DFT results

## wurtzite aluminum monophosphide, Si-for-P substitution
r2SCAN, against HSE06's band edges results
E_A − E_V of the dopant: 0.78 eV
deepest defect level measured from the nearest band edge: 0.78 eV

## KDySe2 (R-3m), As on Se's site
r2SCAN, against HSE06's band edges results
remark: 4f levels left out
E_A − E_V of the dopant: 1.14 eV

## rhombohedral Ge1 N4 Si1 W1 (No. 160), C-for-N substitution
a hydrogen-like model (on r2SCAN+rVV10's band mass) results
remark: a hydrogen-like estimate
E_A − E_V of the dopant: 0.23 eV
deepest defect level measured from the nearest band edge: 0.23 eV

## KAlSi3CS6 (R3m), B on C's site
r2SCAN+rVV10, against HSE06's band edges results
E_A − E_V of the dopant: 0.59 eV
deepest defect level measured from the nearest band edge: 0.59 eV